Within PBEsol, (Mg, Ta) co-doped monoclinic Hf$_{0.5}$Zr$_{0.5}$O$_{2}$ (P21/c) with 3.12% Mg and 6.25% Ta on the cation sites (unstressed, disorder represented by a single Zr$_{15}$Hf$_{14}$Ta$_{2}$MgO$_{64}$ quasirandom cell) (remark: not checked against measurements) is found to have a mean optical dielectric constant of 5.15.

Within PBEsol, interphase-boundary diffusion of O along coincidence-matched Cu(111)/β-Si$_{3}$N$_{4}$(0001) (periodic interface cell with 9:1 surface cells, 0° between the lattices, Si$_{3}$N$_{4}$ strain -0.3% × -0.3%) (remark: the same calculation in r2SCAN missed its lab check; an idealized interface) is found to have a relative energy of substitutional O, referenced to the most stable O state there of 0.22 eV and an E(O_i) − E(most stable O state there) of 0.00 eV.

Within HSE06 on r2SCAN geometries, a Ga atom (bonded to 5 O at 1.91 to 2.02 Å) in a-In–Ga–Zn–O with cation ratio In:Ga:Zn = 1:4:1 (pristine structure from quench run 5) (remark: such values missed their lab check; a learned potential made the glass) is found to have a ⁷¹Ga quadrupole coupling C_Q (eQV_zz/h) of 16.3 MHz.

A free-standing 1.24 nm thick (100) film of Nb3Al (Pm-3n) (9 atomic layers, both faces Al/Nb-terminated, 300 K, current along the more conductive in-plane <100> axis) was studied in PBEsol on rescaled r2SCAN geometries (remark: not checked against measurements; functionals differ widely on its moments), where its G$_{ball}$/W equals 8.71 G₀/nm, its ballistic conductance per unit cross-sectional area equals 0.551 ×10¹⁵ S/m², its area-normalized ballistic conductance relative to bulk equals 0.569 and its (σ/τ)/(σ/τ)_bulk at equal constant τ equals 0.434.

Within LAK on r2SCAN geometries, an In atom (bonded to 5 O; 3.89 Å from the defect) at an O vacancy holding one H (charge -1; as H on metal; the missing O was bonded to 4 In; nearest metals In at 1.9 Å, In at 1.9 Å, In at 2.2 Å, In at 2.7 Å and In at 3.9 Å) in a-In–Ga–Zn–O with cation ratio In:Ga:Zn = 4:1:1 (remark: such values missed their lab check, which had only other elements; a learned potential made the glass; it may ionize in a larger cell; metals trap two of the electrons, and in HSE06 such forms are almost never as stable as charge +1) is found to have a QCC C_Q for In-115 of 369 MHz.

Within G0W0@ωB97X-D3(BJ)//ωB97X-D3(BJ), gaseous IrO2I (name: iododioxoiridium) (remark: not checked against measurements) is found to have an ionization energy of occupied level 1, counted from the highest, degenerate levels grouped of 9.7 eV, an ionization energy of occupied level 2, counted from the highest, degenerate levels grouped of 10.5 eV, an ionization energy of occupied level 3, counted from the highest, degenerate levels grouped of 11.1 eV, an ionization energy of occupied level 4, counted from the highest, degenerate levels grouped of 11.9 eV, an ionization energy of occupied level 5, counted from the highest, degenerate levels grouped of 12.6 eV and an ionization energy of occupied level 6, counted from the highest, degenerate levels grouped of 13.0 eV.

Within RPBE on r2SCAN+rVV10 geometries, a wurtzite AlN(0001) film sandwiched between Ti-terminated TiN(111) electrodes under short-circuit conditions (8 cation planes thick, rock-salt TiN strained to fit the film, abrupt single-domain model, with 1 N added for each outermost cation at its top interface, at the bottom electrode) (remark: the same calculation in r2SCAN+rVV10 missed its lab check; an electrode reconstructed; includes any change in the interface's bonding) is found to have a switching-induced shift of the electron injection barrier (P away from minus toward the electrode) of -0.41 eV.

Within transition-state theory on rev-vdW-DF2//r2SCAN+rVV10, the reaction O-H* + InMe3 → O-InMe2* + CH4 (first ligand exchange) on (001) surface of monoclinic ZrO$_{2}$, hydroxylated with 7.5 bridging OH per nm² (1.07 nm² supercell) (remark: r2SCAN+rVV10 missed its lab check on barriers) is found to have a log10 of the reaction rate per free site (s⁻¹) from the gas phase at 1 Torr and 400 °C of 3.9, a base-10 logarithm of the forward reaction rate constant (s⁻¹) from the adsorbed complex at 100 °C of 9.1, a base-10 logarithm of the forward reaction rate constant (s⁻¹) from the adsorbed complex at 200 °C of 10.1, a base-10 logarithm of the forward reaction rate constant (s⁻¹) from the adsorbed complex at 300 °C of 10.7 and a base-10 logarithm of the forward reaction rate constant (s⁻¹) from the adsorbed complex at 400 °C of 11.1.